Calculated properties

## anatase TiO2 with 2 Y for Ti and 1 Mo for Ti in 16 formula units, lowest arrangement found, stress-free, space group P1
r2SCAN+rVV10 results
remark: not checked against measurements
Mo-site ECoN: 5.3
Δr$_{max}$(Mo) from the ideal site: 0.33 angstrom
mean Y–X distance (X = bonded atom): 2.208 angstrom
shortest bond distance involving yttrium: 2.116 angstrom
Y-site ECoN: 5.8
Δr$_{max}$(Y) from the ideal site: 0.08 angstrom